First-principles data

- freestanding HfO2 membrane with (100) faces and 6 cation layers, derived from the antipolar orthorhombic Pbca polymorph, indices for (a, b, c) = (10.0, 5.2, 5.0) Å, 2 HCl(ads) per 26 Å² on each side: r2SCAN+rVV10 (remark: not checked against measurements; sensitive to the arrangement of H; the k-mesh can miss a band edge) electron affinity (from the bulk band edge, mean of both faces) 3.96 eV